Computed values

Task: estimate the r2SCAN result for a neutral F interstitial in scheelite-type BaWO4 (I41/a) (24-atom cell).
Answer: total magnetic moment per cell 1 Bohr magnetons and maximum local spin moment 0.582 Bohr magnetons